Computed values

wurtzite GaN (space group P63mc), Ca on Ga's site next to Ca on Ga's site, charge -1, spin 1/2, about Cs symmetry, nucleus: Ca with 4 N at 2.20 to 2.24 Å, part of the defect, 2.24 Å from the atom with the most spin
functional: DD-PBE0 on HSE06 geometries
remark: the isotropic part lacks core polarization
isotropic ⁴³Ca hyperfine coupling a: -13.9 MHz
axial ⁴³Ca hyperfine coupling b (A∥ = a + 2b): -5.92 MHz

Si2CN4 (space group Aea2, #41), Re-for-C substitution
functional: HSE06
remark: spin-orbit coupling matters here, and is left out; less sure for a partly filled d or f shell; the host's gap may be too narrow
transition level above valence band (+2/+1): 0.83 eV
transition level below conduction band (+2/+1): 4.95 eV

Sc diffusion in bulk hcp Ru
functional: r2SCAN
remark: this method missed its lab check
activation energy including any defect formation: 4.81 eV

antiferrodistortive SrTiO3, Ti monovacancy, spin state with total moment 1 μB for defect charge -1 and 0 μB for defect charge -2, metastable form of the defect at charge -1
functional: HISS
remark: one charge is never the lowest (negative U); depends on the cell's size; may include a distortion of the host itself; from an extrapolated curve; such values missed their lab check
relaxation energy (charge -1, from the geometry of charge -2): 1.61 eV
Huang Rhys factor (charge -1, from the geometry of charge -2): 43

a-In-Ga-O (cation ratio In:Ga = 1:1), O atom (bonded to 3 In and 1 Ga; 3.21 Å from the defect) at an O vacancy (charge +2; the missing O was bonded to 1 In and 2 Ga; nearest metals Ga at 1.8 Å, Ga at 2.3 Å, In at 2.5 Å, In at 3.1 Å and In at 3.4 Å)
functional: HSE06 on r2SCAN geometries
remark: such values missed their lab check; a learned potential made the glass; the sign means little, as η is near 1
quadrupole coupling C_Q of ¹⁷O: -2.81 MHz

Mo3Al (space group Pm-3n, #223), vacancy-mediated migration of Be, from substitutional Be on the Mo sublattice plus an Mo vacancy, the most stable pair having Be on an Al site
functional: PBEsol on r2SCAN geometries
remark: not checked against measurements; the host rearranges differently round the pair and the lone vacancy
solute-vacancy binding energy (positive if they attract): 0.74 eV

a-In-Zn-O (cation ratio In:Zn = 5:1), O atom (bonded to 4 In at 2.09 to 2.26 Å), defect-free, melt-quenched sample 5
functional: r2SCAN with semicore states
remark: such values missed their lab check; a learned potential made the glass; the sign means little, as η is near 1
quadrupole coupling C_Q of ¹⁷O: -1.78 MHz

Ru2Al3 (space group I4/mmm, #139), Ni-for-Ru substitution, chemical-potential range limited by precipitation of the pure elements or by vacancies forming spontaneously, without other compounds as competing phases
functional: RPBE on r2SCAN geometries
remark: not checked against measurements
solution energy (Ru-rich, Ni from bulk Ni): 0.31 eV
solution energy (Al-rich, Ni from bulk Ni): -1.38 eV